First-principles data

Calculations on ordered Ti₀.₂₅Hf₀.₇₅B (Pmm2) with GAM yield a ΔH_f of -0.75 eV atom⁻¹.

With DFT-r2SCAN, we obtain for intermetallic ZnAg (R-3m) a theoretical density of 9.136 g/cm^3, a mean NN distance of 2.771 angstrom, an a of 2.858 angstrom, a c-axis lattice parameter of 13.35 angstrom and an average distance from the Zn site to its 12 nearest neighbors of 2.814 angstrom.

Calculations on iron monoboride (Pnma) (in the unit cell of VB) with PET-OMat-S (machine-learned potential) (remark: without LO-TO splitting) yield a highest-frequency Γ mode without LO–TO splitting of 721 cm-1.

With DFT-r2SCAN, we obtain for TaNb2AsBi2 (Imm2) a ΔH_f of 0.05 eV atom⁻¹.

Calculations on Pd2CuZn6 (P-62m) with r2SCAN+SOC yield a N(E) within ~0.2 eV of E_F of 0.246 states/eV per atom.

With DFT-PBEsol, we obtain for BaSrSb2As2 (Pm) a bulk modulus K of 31 GPa.

With PET-MAD-S 1.6 (machine-learned potential), we obtain for intermetallic MoAg₂ (R-3m) a ΔH_f of 0.47 eV atom⁻¹.

Calculations on intermetallic TiPd₇ (Fm-3m) ((001)-plane biaxial strain: +3%) with r2SCAN+SOC yield a N(E) within ~0.2 eV of E_F of 0.942 states/eV per atom, an E_strained − E_unstrained of 12.02 meV/atom and an average in-plane stress (σ_xx + σ_yy)/2 (tensile > 0) of 4.322 GPa.